Simulation summary

With DFT (PBE), we obtain for the (010) surface of FeAs2 (space group Pnnm) (8.8 Å film) (remark: doubtful) a surface energy γ of 1.30 J/m^2.

With DFT (PBEsol), we obtain for the (100) facet of sodium zinc antimonide (NaZnSb) (space group P4/nmm, #129) (8.8 Å thin film) a surface energy γ of 0.41 J/m^2.

Calculations on the (110) facet of aluminum antimonide (AlSb) (15.2 Å thin film) with DFT (PBEsol) yield a surface energy γ of 0.64 J/m^2.

With PET-OMAD-S (machine-learned potential), we obtain for the (001) surface of TaNb2C3 (space group Immm) (4.8 Å film) a surface energy γ of 3.29 J/m^2.

Calculations on the (001) facet of Fe2Co2Ni (space group C2/m, #12) (16.4 Å thin film) with vdW-DF-C09 (remark: doubtful: it includes the strain energy of another functional's geometry) yield a surface energy γ of 3.39 J/m^2.

Calculations on the (001) surface of pyrite-type SnO2 (space group Pa-3) (7.7 Å film) with DFT (PBEsol) yield a surface energy γ of 1.65 J/m^2.

With DFT-LDA, we obtain for the (11-20) facet of Si3C (space group R3m, #160) (16.5 Å thin film) (remark: doubtful: it includes the strain energy of another functional's geometry) a surface energy γ of 0.95 J/m^2.

With DFT (PBEsol), we obtain for the (11-20) facet of GaAlNP (space group R3m, #160) (10.3 Å thin film) a surface energy γ of 0.36 J/m^2.